Computed values

formula  symmetry  system  functional  remark  result
CaGaN₃Sr₂  P4/mmm  -  PET-OMat-S (machine-learned potential)  -  lowest ω_opt(Γ) (< 0 if imaginary) 31.07 1/cm
Pb₂SSe₂Sn₂Te  Pmm2  -  DFT-r2SCAN  -  volume per atom 30.0 Å³/atom
InNaSe₃Zr  P2₁/m  -  PET-OMat-S (machine-learned potential)  -  compression modulus 24 GPa
AlGaP₂  C2/m  -  optB88-vdW  doubtful: it includes the strain energy of another functional's geometry  formation energy from the elements -0.39 eV/atom
C₄HfNbSi₂  P3m1  (0001) biaxial strain, ε = -1.5%  mBEEF  -  volume per atom 12.3 Å³/atom
chalcopyrite-type CuN₂P  -  -2.4% [001] uniaxial strain  DFT-r2SCAN  -  static relative permittivity 10.3
Cl₂GaI  P1̄  -  r2SCAN+D3(BJ)  without LO-TO splitting  highest Γ-point phonon frequency 419 1/cm
AuLuO₂  R3̄m  -  LDA+U  -  computed band gap E_g 2.30 eV